diamond cubic Si (space group Fd-3m), Co on Si's site by r2SCAN with HSE06 band edges -> emission width at 300 K (hole capture at charge -1) 0.31 eV
AgZnPS4 (space group Pna21), Sr_Ag by r2SCAN with HSE06 band edges -> emission width at 300 K (hole capture at charge -1) 0.46 eV